Within HSE, TiAlRu (space group Pmmm, No. 47) (1/1 SL) is found to have an enthalpy of formation of -0.7 eV atom⁻¹.

ZrSnS2TeSe (space group Pm, No. 6) (2/2 SL) was studied in HSE06+D3(BJ) (remark: doubtful: it includes the strain energy of another functional's geometry), where its enthalpy of formation equals -0.9 eV atom⁻¹.